DFT results

Within DFT-r2SCAN, monoclinic NaAg3O4 in C2/m, #12 is found to have a density of 6.31 g/cm³ and a cohesive energy (E_coh) of 3.08 eV per atom.

LaPtAs in P63/mmc was studied in DFT-r2SCAN, where its net magnetic moment μ equals 0.00 μ_B/atom.